First-principles data

r²SCAN+D3(BJ) run on ZrTi3N (Pm-3m), neutral Ti vacancy, 40-atom cell finished: density of states within about 0.4 eV of the Fermi energy = 0.947 states/eV per atom
r²SCAN run on Si2GeC2 (#8) finished: density of states within about 0.4 eV of the Fermi energy = 0.081 states/eV per atom, alloy formation enthalpy from the Imm2 parent compounds Ge3C2 and Si3C2 = -34.18 meV/atom
MGGAC run on ordered Hf0.5Ti0.5Ni (#166) finished: density of states within about 0.2 eV of the Fermi energy = 0.632 states/eV per atom, Fermi velocity averaged over the Fermi surface = 2.478 10⁵ m/s
vdW-DF-C09 run on Ti3Cr2Si3 (P63/mcm), Hf substituting for Ti, 1 in 12 finished: density of states within about 0.4 eV of the Fermi energy = 0.760 states/eV per atom
PBEsol run on Ta4Pd (#69) finished: Debye temperature ΘD from the average sound velocity = 239.6 K
PBEsol run on Mg8ScPt6 (#148), neutral missing Pt atom, 30-site supercell finished: density of states within about 0.4 eV of the Fermi energy = 0.395 states/eV per atom
r²SCAN run on L12 Pt3Ag (Pm-3m), Ni substituting for Ag, 1 in 8 finished: density of states within about 0.4 eV of the Fermi energy = 0.934 states/eV per atom
r²SCAN run on Cd3Zn5Te8 (R3m), neutral Te vacancy (site 2 of 8), 48-atom cell, from the pure elements finished: formation enthalpy = 3.03 eV
HSE06 run on KPrTe4 (#125) finished: highest spin moment of any atom = 2.023 μ_B
PET-OMat-S (machine-learned potential) run on Zr2Mo3Ge4 (#14), (100) face, thickness t = 12.8 Å finished: specific surface energy = 1.53 J/m^2
rVV10 run on ScInTe3 (#36), sheet, number of layers: 2 finished: ionization potential (IP) = 5.25 eV
r²SCAN+D3(BJ)+SOC run on 2H-NbS2, substitutional Sr on the Nb site, 1 out of 8 (remark: doubtful: the cells may differ in a second way, such as a distortion that only some of them made, so their differences needn't come from the stated change) finished: density of states within about 0.4 eV of the Fermi energy = 0.558 states/eV per atom
vdW-DF3-opt2 run on B2 VRu (#221), substitutional La on the vanadium site, 1 out of 16 finished: ΔE_sub = 2.25 eV
MS1 run on Sr3Pd2As3 (#63), (010) face, thickness t = 11.2 Å finished: density of states within about 0.2 eV of the Fermi energy = 0.490 states/eV per atom
LDA run on MnFeGa12 (Amm2), Si substituting for Ga (next to 1 Fe and 10 Ga), 1 in 24 (remark: doubtful: it includes the strain energy of another functional's geometry) finished: ΔE_sub = 0.47 eV
r²SCAN+D4 run on Sb8Te3 (#12), neutral missing Sb atom (site 2 of 4), supercell size: 33 atoms, chemical potential limit: Sb-rich (remark: doubtful: it includes the strain energy of another functional's geometry) finished: formation enthalpy = 1.62 eV
PBEsol run on HfTiGe (#139), (001) face, thickness t = 7.4 Å finished: computed band gap = 0.00 eV
PBEsol run on CsRbMgSn (#38), neutral Mg antisite on the Sn site (site 1 of 2), 32-site supercell (remark: doubtful: the moment doesn't fit the electron count, so bands are partly filled on this k-mesh) finished: net spin magnetic moment per cell = 1.583 μ_B, highest spin moment of any atom = 0.137 μ_B
HISS run on In3PSb2 (#164), (11-20) face, thickness t = 6.0 Å finished: computed band gap = 0.00 eV
r²SCAN run on MgTe2 (#58), (010) face, thickness t = 10.6 Å finished: electron affinity = 4.01 eV
mBEEF run on Sr3ZnPtO6 (R-3c), Sb substituting for Pt, 1 in 4 (remark: doubtful: it includes the strain energy of another functional's geometry) finished: ΔE_sub = -0.74 eV
vdW-DF-cx run on Zn2SiO4 (I-42d), Mn substituting for Si, 1 in 4 finished: net spin magnetic moment per cell = 3 μ_B, highest spin moment of any atom = 2.570 μ_B
r²SCAN run on HfZrCuSi4 (#63), (001) face, thickness t = 5.5 Å finished: specific surface energy = 1.93 J/m^2
PBEsol run on θ-TaN (#187), substitutional Re on the Ta site, 1 out of 18 finished: ΔE_sub = 3.50 eV
PBEsol run on CdIn2SiAs4 (#121) finished: elastic tensor component C44 = 39.32 GPa, Poisson's ratio νH in the Hill approximation = 0.295, isotropic aggregate VP = 4.312 km/s, transverse wave speed cT in a polycrystalline solid = 2.326 km/s, Debye temperature ΘD from the average sound velocity = 261.1 K
r²SCAN run on Co2AgCu (I4/mmm), neutral Ag vacancy, 36-atom cell, from the pure elements finished: formation enthalpy = 0.97 eV
SevenNet-l3i5 (machine-learned potential) run on D022 VPd3 (#139), substitutional Fe on the Pd site (site 2 of 2), 1 out of 24 finished: ΔE_sub = 0.62 eV
r²SCAN+rVV10 run on CaSn2Te3 (#164), (10-10) face, thickness t = 7.7 Å finished: ionization potential (IP) = 4.92 eV
r²SCAN run on Cr3Si-type Ti3Pt, substitutional Re on the Ti site, 1 out of 24 finished: ΔE_sub = -0.26 eV
HSE06 run on LiInS2 (Pna21), (100) surface, 6.9 Å film finished: average nearest-neighbor distance = 2.356 angstrom, geometric slab thickness excluding atomic radii = 4.899 angstrom, shortest nearest-neighbor distance = 2.298 angstrom
PET-OMAD-S (machine-learned potential) run on Ta2TiSiC4 (#156) finished: bulk elastic modulus = 196 GPa
PBEsol run on Hf2MnRh (#123) (remark: doubtful) finished: Fermi velocity averaged over the Fermi surface = 3.066 10⁵ m/s